Calculated properties

an additional zinc atom in the amorphous Ta₃₉Al₁₄N₄₇ matrix (relaxed from the largest voids, site-averaged) was studied in DFT-r2SCAN (remark: a learned potential made the glass), where its Bader effective charge of Zn at its stable site, positive for electron loss equals 0.15 e, its Bader volume of Zn at its equilibrium site equals 13.9 Å3, its local magnetic moment of Zn in the relaxed position equals 0 Bohr magnetons and its shortest Zn–X distance (X = any atom), relaxed geometry equals 2.06 angstrom.
Within DFT-r2SCAN, (100) cleavage through a layer of substitutional Zn on Mo sites in Mo [Im-3m, No. 229] (Zn coverage 2.52 atoms nm⁻² or 1 per 4 primitive 1×1 cells of the plane, no net cell charge, cut through a 1.58 Å interlayer gap, Zn embedded in the bulk before separation) (remark: r2SCAN probably overstates the clean faces' magnetism) is found to have a partial charge on zinc from Bader analysis of -0.16 e, a d_min(Zn-Mo) of 2.755 angstrom and an elongation along the sheet normal of -0.03 angstrom.